Computed values

- α-SiO₂ (cristobalite) (101) functionalized with 4.9 NH₂ groups per nm², etch step (*O)3Si(NH2) + HF(g) + H2O(g) → (*O)3SiF + H2O(g) + NH3(g) (HF replacing NH2, with H2O as the proton's relay), supercell cross-section 1.63 nm²: rev-vdW-DF2//r2SCAN+rVV10 (remark: r2SCAN+rVV10 missed its lab check on barriers; the surface is metastable, as it has a lower form) energy barrier from the adsorbed reactants to the transition state 0.74 eV, transition state energy ETS referenced to the free reactants -0.54 eV, reverse activation barrier with respect to the adsorbed final state 0.87 eV, largest forward energy span between any two states of the reaction profile, including desorption 0.81 eV